Computed values

We ran AM05 on Hg2SnPb2Se5 (space group R3m) (remark: doubtful: it includes the strain energy of another functional's geometry) and found that its E_f is -0.43 eV/atom.
We ran PET-OMAD-S (machine-learned potential) on Zn2Ag5Mg (space group I4/mmm) and found that its E_f is -0.08 eV/atom.